Calculated properties

Q: What does optPBE-vdW give for rock-salt TiN (space group Fm-3m) (+1.5% biaxial strain in the (001) plane, other dimensions held)?
A: The DOS near E<sub>F</sub> (about ±0.2 eV) is 0.459 states/eV per atom, the mean carrier speed at the Fermi energy is 6.531 10⁵ m/s, the free-carrier plasma energy averaged over all directions is 7.301 eV, the unscreened plasma energy in the basal plane is 7.249 eV, the intraband plasma frequency ω<sub>p</sub> (E ∥ c) is 7.405 eV and the orientationally averaged ρλ figure of merit is 6.251 10⁻¹⁶ Ω m².
As measured, unstrained TiN (Fm-3m) has a plasma energy of 7 eV.

Task: estimate the HSE06 result for Fe<sub>5</sub>Ga (space group C2/m, no. 12) (under uniaxial strain of +2.4% in the [010] direction).
Answer: DOS near E<sub>F</sub> (about ±0.2 eV) 0.374 states/eV per atom, spin polarization around the Fermi energy -40.68 %, maximum atom-resolved spin moment 3.078 μB, strain energy 5.155 meV atom⁻¹ and tension-positive uniaxial stress 5.221 GPa

Task: estimate the r2SCAN result for Sr<sub>2</sub>LaCu (space group P4mm, no. 99).
Answer: DOS near E<sub>F</sub> (about ±0.2 eV) 1.151 states/eV per atom, free-carrier plasma energy averaged over all directions 2.574 eV, unscreened plasma energy in the basal plane 2.446 eV, intraband plasma frequency ω<sub>p</sub> (E ∥ c) 2.812 eV, orientationally averaged ρλ figure of merit 20.40 10⁻¹⁶ Ω m² and ρλ figure of merit for basal-plane transport 21.16 10⁻¹⁶ Ω m²

Q: What does TM give for ZrTaRu<sub>2</sub> (space group Fm-3m, no. 225)?
A: The DOS near E<sub>F</sub> (about ±0.2 eV) is 0.833 states/eV per atom and the mean carrier speed at the Fermi energy is 3.938 10⁵ m/s.

Q: What does PBEsol give for CoNiZn2 (space group P4/mmm)?
A: The DOS near E<sub>F</sub> (about ±0.2 eV) is 0.627 states/eV per atom, the mean carrier speed at the Fermi energy is 2.964 10⁵ m/s, the G<sub>Hill</sub> is 76.25 GPa, the E<sub>VRH</sub> is 200.6 GPa, the elastic stiffness constant C<sub>11</sub> is 321.8 GPa and the elastic stiffness constant C<sub>12</sub> is 60.34 GPa.

Task: estimate the LDA (VWN) result for W<sub>4</sub>Rh (space group I4/mmm, no. 139).
Answer: DOS near E<sub>F</sub> (about ±0.2 eV) 1.286 states/eV per atom

Task: estimate the vdW-DF3-opt2 result for GaAlNSb (space group Pmn2<sub>1</sub>, no. 31).
Answer: DOS near E<sub>F</sub> (about ±0.2 eV) 0.287 states/eV per atom

Q: What does r2SCAN give for Ni<sub>4</sub>HgSb (space group C2/m, no. 12)?
A: The DOS near E<sub>F</sub> (about ±0.2 eV) is 0.677 states/eV per atom.

Task: estimate the rev-vdW-DF2 result for InAu<sub>2</sub>Sb (space group Pm, no. 6) (uniaxial strain ∥ [010]: +1.5%, transverse dimensions constant).
Answer: DOS near E<sub>F</sub> (about ±0.2 eV) 0.418 states/eV per atom, mean carrier speed at the Fermi energy 8.613 10⁵ m/s, strain energy 1.646 meV atom⁻¹ and tension-positive uniaxial stress 1.388 GPa

Task: estimate the GAM result for VNb<sub>2</sub>CN<sub>2</sub> (space group I4/mmm, no. 139).
Answer: DOS near E<sub>F</sub> (about ±0.2 eV) 0.538 states/eV per atom

Q: What does LAK give for Sn<sub>3</sub>Si<sub>7</sub> (space group I-4m2, no. 119) (under 1.5 GPa pressure)?
A: The DOS near E<sub>F</sub> (about ±0.2 eV) is 0.089 states/eV per atom.

Task: estimate the r2SCAN result for MgAgNiAl (space group F-43m, no. 216).
Answer: DOS near E<sub>F</sub> (about ±0.2 eV) 0.357 states/eV per atom, mean carrier speed at the Fermi energy 9.009 10⁵ m/s, free-carrier plasma energy averaged over all directions 7.332 eV and orientationally averaged ρλ figure of merit 8.536 10⁻¹⁶ Ω m²

Q: What does HSE06 give for ZrNbP<sub>2</sub> (space group R3m, no. 160)?
A: The DOS near E<sub>F</sub> (about ±0.2 eV) is 0.504 states/eV per atom and the mean carrier speed at the Fermi energy is 4.656 10⁵ m/s.

Task: estimate the r2SCAN result for Na<sub>2</sub>Cu<sub>2</sub>HfTe<sub>4</sub> (space group C2/m, no. 12).
Answer: DOS near E<sub>F</sub> (about ±0.2 eV) 0.090 states/eV per atom

Q: What does TASK give for rutile vanadium(IV) oxide (space group P4<sub>2</sub>/mnm, no. 136) (under 4.5 GPa pressure)?
A: The DOS near E<sub>F</sub> (about ±0.2 eV) is 0.442 states/eV per atom, the spin polarization around the Fermi energy is 100 % and the maximum atom-resolved spin moment is 1.217 μB.

Q: What does r2SCAN give for Ti<sub>5</sub>Fe (space group P4/mmm, no. 123)?
A: The DOS near E<sub>F</sub> (about ±0.2 eV) is 1.115 states/eV per atom.

Q: What does r²SCAN+rVV10 give for Ta<sub>3</sub>Si (space group I4/mmm, no. 139)?
A: The DOS near E<sub>F</sub> (about ±0.2 eV) is 0.876 states/eV per atom.

Task: estimate the HSE12 result for BaCuAs<sub>2</sub> (space group Cmcm, no. 63) ((001) biaxial strain, ε = -0.5%).
Answer: DOS near E<sub>F</sub> (about ±0.2 eV) 0.202 states/eV per atom

Task: estimate the r²SCAN+rVV10+SOC result for Mg<sub>2</sub>Ni<sub>4</sub>AsP<sub>3</sub> (space group Amm2, no. 38).
Answer: DOS near E<sub>F</sub> (about ±0.2 eV) 0.420 states/eV per atom

Q: What does rMS-RPBEl give for ScNbCo4 (space group F-43m) (-1% biaxial strain in the (110) plane)?
A: The DOS near E<sub>F</sub> (about ±0.2 eV) is 1.254 states/eV per atom, the strain energy is 3.198 meV atom⁻¹ and the half-trace of the in-plane stress tensor (compression negative) is -3.946 GPa.

Task: estimate the HSE06 result for CoAl<sub>3</sub> (space group Cmcm, no. 63).
Answer: DOS near E<sub>F</sub> (about ±0.2 eV) 0.317 states/eV per atom

Q: What does r²SCAN+SOC give for WRu<sub>3</sub> (space group I4/mmm, no. 139)?
A: The DOS near E<sub>F</sub> (about ±0.2 eV) is 0.810 states/eV per atom and the mean carrier speed at the Fermi energy is 4.986 10⁵ m/s.

Task: estimate the PBEsol result for TaNbPt<sub>3</sub> (space group Cmcm, no. 63) (remark: doubtful).
Answer: DOS near E<sub>F</sub> (about ±0.2 eV) 0.597 states/eV per atom

Q: What does r²SCAN+rVV10 give for 2H-niobium disulphide ((0001) biaxial strain, ε = +1.2%)?
A: The DOS near E<sub>F</sub> (about ±0.2 eV) is 0.948 states/eV per atom, the strain energy is 4.459 meV atom⁻¹ and the half-trace of the in-plane stress tensor (compression negative) is 2.860 GPa.